Sb3Se4 (C2/m), (201) surface plane
functional: r2SCAN+rVV10
ionization energy: 4.86 eV

BiAgK2Cl6 (Fm-3m), (311) surface plane
functional: r2SCAN+rVV10
ionization energy: 5.70 eV

MgNaBO3 (C2/c), (011) surface plane
functional: r2SCAN meta-GGA
ionization energy: 4.72 eV

GaInZn4O7 (P6_3/mmc), (10-10) surface plane
functional: r2SCAN meta-GGA
ionization energy: 5.58 eV